The Va_{Sb}–Si_{Sb} pair in GaSb (gallium(III) antimonide) (charge +2, atom: Sb with 4 Ga at 2.60 to 2.69 Å, 4.4 Å from the defect) was studied in HSE06 ΔSCF on r2SCAN geometries (remark: such values missed their lab check, which had only other elements; one k-point can split like atoms by about 0.3 eV), where its change in antimony 3d binding energy from its perfect-crystal value equals 0.50 eV.

N on Ge's site next to Sb on Ge's site in diamond-cubic Ge in Fd-3m (at the measured lattice, charge 0, atom: Sb with 3 Ge at 2.61 to 2.62 Å and 1 N at 3.13 Å, part of the defect) was studied in PBEsol ΔSCF on r2SCAN geometries (remark: such values missed their lab check, which had only other elements; one k-point can split like atoms by about 0.3 eV), where its ΔE_B(Sb 3d) relative to Sb_Ge (q = +1) equals -0.89 eV.